harmonic transition-state theory on r2SCAN+rVV10//rev-vdW-DF2 predicts that SiFI_ads → SiF_ads + I_ads on silicon-terminated TaSi2(10-12) (remark: the same calculation in rev-vdW-DF2 missed its lab check on barriers) has a log₁₀ of the forward rate constant k_f (s⁻¹) at 200 °C of 11.7, a log₁₀ of the forward rate constant k_f (s⁻¹) at 300 °C of 11.9 and a log₁₀ of the forward rate constant k_f (s⁻¹) at 400 °C of 12.0.

harmonic transition-state theory on RPBE//rev-vdW-DF2 gives decomposition of adsorbed CHCHCHCHC to adsorbed CHCHCHC and adsorbed CH on N/Ti-terminated TiN(100) a log₁₀ of the forward rate constant k_f (s⁻¹) at 200 °C of -1.2, a log₁₀ of the forward rate constant k_f (s⁻¹) at 300 °C of 1.2, a log₁₀ of the forward rate constant k_f (s⁻¹) at 400 °C of 2.9 and a 300 °C reverse rate constant per site at unit coverages, log10(k/s⁻¹) of 9.6.

harmonic transition-state theory on rev-vdW-DF2 gives the conversion of adsorbed CH3C(CH)N and adsorbed oxygen into adsorbed CH2C(CH)N and adsorbed OH on Mo(111) (remark: this method missed its lab check on barriers) a log10 k_fwd (s⁻¹ per site, unit coverages) at 200 °C of 1.3, a log10 k_fwd (s⁻¹ per site, unit coverages) at 300 °C of 3.2, a log10 k_fwd (s⁻¹ per site, unit coverages) at 400 °C of 4.6 and a 300 °C reverse rate constant per site at unit coverages, log10(k/s⁻¹) of 9.3.

harmonic transition-state theory on r2SCAN+rVV10//rev-vdW-DF2 gives the surface reaction CH3NH(a) → CH3(a) + NH(a) on (Sc,Si)-terminated ScSi(010) in the c < a < b axis convention (remark: the same calculation in rev-vdW-DF2 missed its lab check on barriers) a log₁₀ of the forward rate constant k_f (s⁻¹) at 200 °C of -6.3, a log₁₀ of the forward rate constant k_f (s⁻¹) at 300 °C of -2.8 and a log₁₀ of the forward rate constant k_f (s⁻¹) at 400 °C of -0.3.

harmonic transition-state theory on RPBE//rev-vdW-DF2 gives the reaction Ru(EtCp)2* + O* → Ru(EtCp)* + cyclo[C(CH2CH3)(O)CHCHCHCH]* on Ru(0001) (remark: the path may rise further; only an estimate, as no saddle converged) a log10 k_fwd (s⁻¹ per site, unit coverages) at 200 °C of 0.8, a log10 k_fwd (s⁻¹ per site, unit coverages) at 300 °C of 2.9, a log10 k_fwd (s⁻¹ per site, unit coverages) at 400 °C of 4.3 and a 300 °C reverse rate constant per site at unit coverages, log10(k/s⁻¹) of 0.1.

harmonic transition-state theory on optB88-vdW//rev-vdW-DF2 gives the reaction TaNF4* → TaNF3* + F* on N-terminated ε-TaN(10-11) (remark: the same calculation in rev-vdW-DF2 missed its lab check on barriers) a log₁₀ of the forward rate constant k_f (s⁻¹) at 200 °C of 10.2, a log₁₀ of the forward rate constant k_f (s⁻¹) at 300 °C of 10.7, a log₁₀ of the forward rate constant k_f (s⁻¹) at 400 °C of 11.0 and a 300 °C reverse rate constant per site at unit coverages, log10(k/s⁻¹) of 1.0.

harmonic transition-state theory on optB88-vdW//rev-vdW-DF2 gives the reaction Co(acac)* + H* → Co* + Hacac* on Si-terminated CoSi2(111) (Hacac: acetylacetone (enol), acac: acetylacetonate) (remark: the same calculation in rev-vdW-DF2 missed its lab check on barriers) a log10 k_fwd (s⁻¹ per site, unit coverages) at 200 °C of 3.9, a log10 k_fwd (s⁻¹ per site, unit coverages) at 300 °C of 5.8, a log10 k_fwd (s⁻¹ per site, unit coverages) at 400 °C of 7.1 and a 300 °C reverse rate constant per site at unit coverages, log10(k/s⁻¹) of 10.6.

harmonic transition-state theory on r2SCAN+rVV10//rev-vdW-DF2 gives SiF2I2* dissociation to SiFI2* + F* on Si-terminated RhSi(011), a MnP-type structure indexed with b < a < c (remark: the same calculation in rev-vdW-DF2 missed its lab check on barriers; the path may rise further; only an estimate, as no saddle converged; further bonds break past the saddle) a log₁₀ of the forward rate constant k_f (s⁻¹) at 200 °C of 10.2, a log₁₀ of the forward rate constant k_f (s⁻¹) at 300 °C of 10.6, a log₁₀ of the forward rate constant k_f (s⁻¹) at 400 °C of 10.8, a 300 °C reverse rate constant per site at unit coverages, log10(k/s⁻¹) of -2.2 and a log10 of the reactive uptake coefficient per gas-surface collision at T = 300 °C of -0.5.

harmonic transition-state theory on RPBE//rev-vdW-DF2 gives the bond scission of adsorbed CH2NH that gives CH2* and NH* on the Si-terminated (110) surface of Mo3Si a log₁₀ of the forward rate constant k_f (s⁻¹) at 200 °C of -1.0, a log₁₀ of the forward rate constant k_f (s⁻¹) at 300 °C of 1.6, a log₁₀ of the forward rate constant k_f (s⁻¹) at 400 °C of 3.4, a 300 °C reverse rate constant per site at unit coverages, log10(k/s⁻¹) of -0.5 and a log10 of the reactive uptake coefficient per gas-surface collision at T = 300 °C of -8.8.

harmonic transition-state theory on RPBE//rev-vdW-DF2 gives PH2(ads) → PH(ads) + H(ads) on Si-terminated tetragonal MoSi2(112) a log₁₀ of the forward rate constant k_f (s⁻¹) at 200 °C of 4.5, a log₁₀ of the forward rate constant k_f (s⁻¹) at 300 °C of 5.8, a log₁₀ of the forward rate constant k_f (s⁻¹) at 400 °C of 6.8 and a 300 °C reverse rate constant per site at unit coverages, log10(k/s⁻¹) of 3.9.

harmonic transition-state theory on r2SCAN+rVV10//rev-vdW-DF2 predicts that the reaction Al(C2H5)(Cp)* → Al(C2H5)* + (Cp)* on Al-terminated θ-CuAl2(001) (remark: the same calculation in rev-vdW-DF2 missed its lab check on barriers; a bond is so stretched that an adsorbate may be little more than its pieces; the saddle has no imaginary mode on a rigid slab) has a log₁₀ of the forward rate constant k_f (s⁻¹) at 200 °C of 11.9, a log₁₀ of the forward rate constant k_f (s⁻¹) at 300 °C of 12.0 and a log₁₀ of the forward rate constant k_f (s⁻¹) at 400 °C of 12.1.

harmonic transition-state theory on rev-vdW-DF2 gives AlH3Cl_ads → AlH3_ads + Cl_ads on aluminum-terminated RuAl(100) (remark: this method missed its lab check on barriers) a log₁₀ of the forward rate constant k_f (s⁻¹) at 200 °C of 6.6, a log₁₀ of the forward rate constant k_f (s⁻¹) at 300 °C of 7.8, a log₁₀ of the forward rate constant k_f (s⁻¹) at 400 °C of 8.6 and a 300 °C reverse rate constant per site at unit coverages, log10(k/s⁻¹) of 10.1.

harmonic transition-state theory on rev-vdW-DF2 predicts that the reaction Al(CH3CH(CH2)CH3)3Cl* + ScCp2* → Sc(CH3CH(CH2)CH3)Cp2* + Al(CH3CH(CH2)CH3)2Cl* on Al/Sc-terminated Al3Sc(111) (remark: this method missed its lab check on barriers) has a log10 k_fwd (s⁻¹ per site, unit coverages) at 200 °C of -4.2, a log10 k_fwd (s⁻¹ per site, unit coverages) at 300 °C of -1.4 and a log10 k_fwd (s⁻¹ per site, unit coverages) at 400 °C of 0.5.

harmonic transition-state theory on optB88-vdW//rev-vdW-DF2 predicts that the splitting of surface-bound SiFI into surface-bound SiI and one fluorine adatom on the nickel/silicon-terminated (010) face of NiSi (b the shortest axis, c the longest) (remark: the same calculation in rev-vdW-DF2 missed its lab check on barriers; a much lower path may exist) has a log₁₀ of the forward rate constant k_f (s⁻¹) at 200 °C of 0.6, a log₁₀ of the forward rate constant k_f (s⁻¹) at 300 °C of 2.7, a log₁₀ of the forward rate constant k_f (s⁻¹) at 400 °C of 4.2 and a 300 °C reverse rate constant per site at unit coverages, log10(k/s⁻¹) of 1.4.

harmonic transition-state theory on rev-vdW-DF2 predicts that dissociation of adsorbed AlF2 into adsorbed AlF and an adsorbed F atom on Al-terminated γ-TiAl(110) (remark: this method missed its lab check on barriers) has a log₁₀ of the forward rate constant k_f (s⁻¹) at 200 °C of 6.7, a log₁₀ of the forward rate constant k_f (s⁻¹) at 300 °C of 7.8, a log₁₀ of the forward rate constant k_f (s⁻¹) at 400 °C of 8.6 and a 300 °C reverse rate constant per site at unit coverages, log10(k/s⁻¹) of 11.0.

harmonic transition-state theory on rev-vdW-DF2 predicts that cleavage of a bond to Cl in SiClN(C(CH3)(NCH3))(CH3)* forming SiN(C(CH3)(NCH3))(CH3)* and Cl* on δ-Ni2Si(100) with Ni termination (lattice constants b < a < c) (remark: this method missed its lab check on barriers; the surface itself rearranges) has a log₁₀ of the forward rate constant k_f (s⁻¹) at 200 °C of 9.8, a log₁₀ of the forward rate constant k_f (s⁻¹) at 300 °C of 10.3, a log₁₀ of the forward rate constant k_f (s⁻¹) at 400 °C of 10.6 and a 300 °C reverse rate constant per site at unit coverages, log10(k/s⁻¹) of 9.6.

harmonic transition-state theory on optB88-vdW//rev-vdW-DF2 gives CHCO* → CH* + CO* on Rh(211) (remark: the same calculation in rev-vdW-DF2 missed its lab check on barriers) a log₁₀ of the forward rate constant k_f (s⁻¹) at 200 °C of 7.1, a log₁₀ of the forward rate constant k_f (s⁻¹) at 300 °C of 8.3, a log₁₀ of the forward rate constant k_f (s⁻¹) at 400 °C of 9.1 and a 300 °C reverse rate constant per site at unit coverages, log10(k/s⁻¹) of -0.2.

harmonic transition-state theory on r2SCAN+rVV10//rev-vdW-DF2 predicts that the reaction Ir(CH2CHCH2)3* + H* → Ir(CH2CHCH2)2* + CH3CHCH2* on the Al/Ir-terminated IrAl(110) surface (remark: the same calculation in rev-vdW-DF2 missed its lab check on barriers; only an estimate, as no saddle converged) has a log10 k_fwd (s⁻¹ per site, unit coverages) at 200 °C of 4.2, a log10 k_fwd (s⁻¹ per site, unit coverages) at 300 °C of 5.8 and a log10 k_fwd (s⁻¹ per site, unit coverages) at 400 °C of 6.9.

harmonic transition-state theory on optB88-vdW//rev-vdW-DF2 predicts that the reaction BO* → B* + O* on Si-terminated C54-TiSi2(111) (remark: the same calculation in rev-vdW-DF2 missed its lab check on barriers; the surface itself rearranges) has a log₁₀ of the forward rate constant k_f (s⁻¹) at 200 °C of 1.3, a log₁₀ of the forward rate constant k_f (s⁻¹) at 300 °C of 3.1, a log₁₀ of the forward rate constant k_f (s⁻¹) at 400 °C of 4.3 and a 300 °C reverse rate constant per site at unit coverages, log10(k/s⁻¹) of 1.3.

harmonic transition-state theory on r2SCAN+rVV10//rev-vdW-DF2 predicts that the fragmentation of adsorbed W(CO)2 into W(CO) and CO adspecies on Si-terminated t-WSi2(112) (remark: the same calculation in rev-vdW-DF2 missed its lab check on barriers) has a log₁₀ of the forward rate constant k_f (s⁻¹) at 200 °C of -3.2, a log₁₀ of the forward rate constant k_f (s⁻¹) at 300 °C of -0.5, a log₁₀ of the forward rate constant k_f (s⁻¹) at 400 °C of 1.4 and a 300 °C reverse rate constant per site at unit coverages, log10(k/s⁻¹) of 12.6.

harmonic transition-state theory on rev-vdW-DF2 gives the surface dissociation step CH3C(CH3)N* + * → CH3C(CH2)N* + H* on Co/Si-terminated CoSi(100) (remark: this method missed its lab check on barriers) a log₁₀ of the forward rate constant k_f (s⁻¹) at 200 °C of 2.7, a log₁₀ of the forward rate constant k_f (s⁻¹) at 300 °C of 4.3, a log₁₀ of the forward rate constant k_f (s⁻¹) at 400 °C of 5.5 and a 300 °C reverse rate constant per site at unit coverages, log10(k/s⁻¹) of 9.3.

harmonic transition-state theory on rev-vdW-DF2 predicts that the reaction SiHI* → SiI* + H* on Si-terminated ZrSi2(021) (axes c < a < b) (remark: this method missed its lab check on barriers) has a log₁₀ of the forward rate constant k_f (s⁻¹) at 200 °C of 10.7, a log₁₀ of the forward rate constant k_f (s⁻¹) at 300 °C of 11.1, a log₁₀ of the forward rate constant k_f (s⁻¹) at 400 °C of 11.4 and a 300 °C reverse rate constant per site at unit coverages, log10(k/s⁻¹) of 5.6.

harmonic transition-state theory on r2SCAN+rVV10//rev-vdW-DF2 predicts that the reaction Ni(Cp)* + H* → Ni* + CpH* on Si-terminated NiSi2(111) (remark: the same calculation in rev-vdW-DF2 missed its lab check on barriers; the saddle is only one stage's, and another may be higher; DFT didn't follow the whole path) has a log10 k_fwd (s⁻¹ per site, unit coverages) at 200 °C of -5.3, a log10 k_fwd (s⁻¹ per site, unit coverages) at 300 °C of -2.3, a log10 k_fwd (s⁻¹ per site, unit coverages) at 400 °C of -0.2 and a 300 °C reverse rate constant per site at unit coverages, log10(k/s⁻¹) of -0.7.

harmonic transition-state theory on r2SCAN+rVV10//rev-vdW-DF2 predicts that CH3CO(ads) → CH3C(ads) + O(ads) on the W(110) surface (remark: the same calculation in rev-vdW-DF2 missed its lab check on barriers) has a log₁₀ of the forward rate constant k_f (s⁻¹) at 200 °C of 11.7, a log₁₀ of the forward rate constant k_f (s⁻¹) at 300 °C of 12.0, a log₁₀ of the forward rate constant k_f (s⁻¹) at 400 °C of 12.2 and a 300 °C reverse rate constant per site at unit coverages, log10(k/s⁻¹) of -6.5.

harmonic transition-state theory on optB88-vdW//rev-vdW-DF2 predicts that the elementary step AlH(CH3)2* + TaI5* → AlH(CH3)2I* + TaI4* on Al-terminated Al3Ta(110) (remark: the same calculation in rev-vdW-DF2 missed its lab check on barriers; only an estimate, as no saddle converged) has a log10 k_fwd (s⁻¹ per site, unit coverages) at 200 °C of 5.7, a log10 k_fwd (s⁻¹ per site, unit coverages) at 300 °C of 6.9, a log10 k_fwd (s⁻¹ per site, unit coverages) at 400 °C of 7.7 and a 300 °C reverse rate constant per site at unit coverages, log10(k/s⁻¹) of -3.9.

harmonic transition-state theory on optB88-vdW//rev-vdW-DF2 predicts that the conversion of adsorbed IrH(CO)3 and adsorbed hydrogen into adsorbed Ir(CO)3 and adsorbed H2 on Ir(111) (remark: the same calculation in rev-vdW-DF2 missed its lab check on barriers; a lower path, on which other bonds change too, may exist) has a log10 k_fwd (s⁻¹ per site, unit coverages) at 200 °C of 4.7, a log10 k_fwd (s⁻¹ per site, unit coverages) at 300 °C of 6.4, a log10 k_fwd (s⁻¹ per site, unit coverages) at 400 °C of 7.6 and a 300 °C reverse rate constant per site at unit coverages, log10(k/s⁻¹) of 8.7.

harmonic transition-state theory on RPBE//rev-vdW-DF2 predicts that the reaction SiHBr3* → SiHBr2* + Br* on Si-terminated NbSi2(10-12) (remark: a lower path, on which other bonds change too, may exist; further bonds break past the saddle; the reactant is unbound in this method, so this means little) has a log₁₀ of the forward rate constant k_f (s⁻¹) at 200 °C of 8.1, a log₁₀ of the forward rate constant k_f (s⁻¹) at 300 °C of 8.9 and a log₁₀ of the forward rate constant k_f (s⁻¹) at 400 °C of 9.4.

harmonic transition-state theory on r2SCAN+rVV10//rev-vdW-DF2 predicts that the reaction C2H5* → CH3* + CH2* on Mo/N-terminated β-Mo2N(001) (remark: the same calculation in rev-vdW-DF2 missed its lab check on barriers) has a log₁₀ of the forward rate constant k_f (s⁻¹) at 200 °C of 1.0, a log₁₀ of the forward rate constant k_f (s⁻¹) at 300 °C of 3.2, a log₁₀ of the forward rate constant k_f (s⁻¹) at 400 °C of 4.7 and a 300 °C reverse rate constant per site at unit coverages, log10(k/s⁻¹) of 0.5.

harmonic transition-state theory on RPBE//rev-vdW-DF2 predicts that CH3C(CH2)(CH3)N_ads → CH3C(CH2)CH3_ads + N_ads on silicon-terminated Mo5Si3(110) has a log₁₀ of the forward rate constant k_f (s⁻¹) at 200 °C of 6.2, a log₁₀ of the forward rate constant k_f (s⁻¹) at 300 °C of 7.6, a log₁₀ of the forward rate constant k_f (s⁻¹) at 400 °C of 8.6 and a 300 °C reverse rate constant per site at unit coverages, log10(k/s⁻¹) of 2.2.

harmonic transition-state theory on RPBE//rev-vdW-DF2 predicts that Al–Cl bond scission of AlCl* to Al* + Cl* over Ni(111) has a log₁₀ of the forward rate constant k_f (s⁻¹) at 200 °C of -0.7, a log₁₀ of the forward rate constant k_f (s⁻¹) at 300 °C of 1.6, a log₁₀ of the forward rate constant k_f (s⁻¹) at 400 °C of 3.3, a 300 °C reverse rate constant per site at unit coverages, log10(k/s⁻¹) of 11.1 and a log10 of the reactive uptake coefficient per gas-surface collision at T = 300 °C of 0.0.

harmonic transition-state theory on RPBE//rev-vdW-DF2 predicts that the reaction of Al(CH3CH(CH2)CH3)3Cl* with Rh(CO)2* to give Al(CH3CH(CH2)CH3)2Cl* and Rh(CH3CH(CH2)CH3)(CO)2* on the Al/Rh-terminated (110) surface of RhAl has a log10 k_fwd (s⁻¹ per site, unit coverages) at 200 °C of 5.8, a log10 k_fwd (s⁻¹ per site, unit coverages) at 300 °C of 7.0 and a log10 k_fwd (s⁻¹ per site, unit coverages) at 400 °C of 7.8.

harmonic transition-state theory on rev-vdW-DF2 predicts that decomposition of adsorbed CoH(PF2)(PF3)2 to adsorbed CoH(PF3)2 and adsorbed PF2 on Al/Co-terminated CoAl(110) (remark: this method missed its lab check on barriers; the program warned about an electronic state) has a log₁₀ of the forward rate constant k_f (s⁻¹) at 200 °C of 5.7, a log₁₀ of the forward rate constant k_f (s⁻¹) at 300 °C of 7.0, a log₁₀ of the forward rate constant k_f (s⁻¹) at 400 °C of 7.9 and a 300 °C reverse rate constant per site at unit coverages, log10(k/s⁻¹) of 6.9.